Computed values

Calculations on the reaction Mo((CH3)3CN)2(N(CH3)2)2* → Mo((CH3)3CN)2(N(CH3)2)* + N(CH3)2* on Mo(110) precovered with 11.4 Si per nm² (1.75 nm² cell) with harmonic transition-state theory on RPBE//rev-vdW-DF2 (remark: the surface itself rearranges; may be too fast, as any rise to the separated fragments isn't counted) yield a log₁₀ of the surface reaction probability per collision from the gas phase at 300 °C of -26.0.

Calculations on the reaction CH3OH* → CH3O* + H* on Rh(211) precovered with 1.7 acac per nm² (1.78 nm² cell, acac: acetylacetonate) with harmonic transition-state theory on RPBE//rev-vdW-DF2 (remark: the barrier may be too high, as the path starts above the reactants' lowest state; any barrier to entering the layer is left out) yield a log10 of the probability of reaction per impinging gas molecule at 300 °C, provided the layer does not block it of -8.5.

With harmonic transition-state theory on RPBE//rev-vdW-DF2, we obtain for the reaction Ru(dmpd)2* → Ru(CH3C(CH2)CC(CH2)CH3)(dmpd)* + H* on Ru(10-11) (dmpd: 2,4-dimethylpentadienyl) (remark: the barrier may be far too high, as the path may not begin at the reactant's lowest pose) a log₁₀ of the surface reaction probability per collision from the gas phase at 300 °C of -17.6.